DFT results

We ran GGA-PBE on orthorhombic GeO6Si2 [C222, no. 21] (remark: doubtful: it includes the strain energy of another functional's geometry) and found that its ΔE_mix vs. P6222 SiO2 and P6222 GeO2 is 6.689 meV atom⁻¹.